DFT results

the reaction Ta(N(CH3)2)* + H* → Ta* + HN(CH3)2* on Al-terminated Al3Ta(110) | rev-vdW-DF2 (remark: the saddle is only one stage's, and another may be higher; DFT didn't follow the whole path) | Ta-N bond length in the transition state (breaking bond): 2.94 angstrom | TS N···H distance (bond formation): 1.03 angstrom | TS imaginary mode frequency with a frozen slab (absolute value): 93 cm^-1 | Bader charge on the adsorbate in the transition state (net): -0.55 e | ZPVE correction to the forward barrier height: 0.17 eV
Ta(CH3)3(NH3)Cl2(ads) → Ta(CH3)3Cl2(ads) + NH3(ads) on ε-TaN(10-11) (N termination) | rev-vdW-DF2 (remark: the barrier may be far too high, as the path may not begin at the reactant's lowest pose) | Ta-N bond length in the transition state (breaking bond): 3.20 angstrom | TS imaginary mode frequency with a frozen slab (absolute value): 162 cm^-1 | Bader charge on the adsorbate in the transition state (net): -0.81 e | ZPVE correction to the forward barrier height: -0.11 eV
decomposition of adsorbed Ta(N(CH3)2) to an adsorbed Ta atom and adsorbed N(CH3)2 on the Si-terminated (10-12) surface of TaSi2 | rev-vdW-DF2 (remark: the surface itself rearranges) | Ta-N bond length in the transition state (breaking bond): 3.13 angstrom | TS imaginary mode frequency with a frozen slab (absolute value): 48 cm^-1 | Bader charge on the adsorbate in the transition state (net): -0.10 e | ZPVE correction to the forward barrier height: 0.01 eV